cubic Cu<sub>4</sub>ScSn (space group F-43m, #216)
functional: GGA-PBEsol
calculated VBM–CBM gap: 0.0 eV

triclinic Cl<sub>7</sub>FeTe (space group P1, #1), at 4 GPa
functional: r²SCAN0
calculated VBM–CBM gap: 3.8 eV

tetragonal Al<sub>2</sub>Ir<sub>2</sub>MnPdTi<sub>2</sub> (space group P-4m2, #115)
functional: GGA-PBEsol
calculated VBM–CBM gap: 0.0 eV

orthorhombic Ni<sub>5</sub>Si (space group Pmmn, #59), spins ferromagnetic
functional: HSE
calculated VBM–CBM gap: 0.0 eV

Sn2Pb2SSeTe2 (space group R3m)
functional: HSE
calculated VBM–CBM gap: 0.3 eV

orthorhombic InKS (space group Cmcm, #63)
functional: B3LYP
calculated VBM–CBM gap: 1.2 eV

rhombohedral CdF<sub>6</sub>Ni (space group R-3, #148), +2% uniaxial strain along [0001]
functional: HSE
calculated VBM–CBM gap: 3.8 eV

LaCuGe (space group P63/mmc), on the lattice of YbCuGe
functional: PBEsol+SOC
calculated VBM–CBM gap: 0.0 eV

tetragonal ordered Ba<sub>0.5</sub>Sr<sub>0.5</sub>AuSH (space group P4mm, #99), on the lattice of BaSrAu2S2F2
functional: HSE
calculated VBM–CBM gap: 1.5 eV

triclinic ordered GaTeCl<sub>0.5</sub>Br<sub>0.5</sub> (space group P-1, #2), P-1 order with 100% unlike pairs
functional: HSE06+D3(BJ)
calculated VBM–CBM gap: 1.9 eV

rhombohedral F<sub>3</sub>O<sub>3</sub>SeTl<sub>3</sub> (space group R3m, #160)
functional: HSE
calculated VBM–CBM gap: 3.4 eV

RbSc5Te8 (space group C2/m)
functional: HSE
calculated VBM–CBM gap: 1.1 eV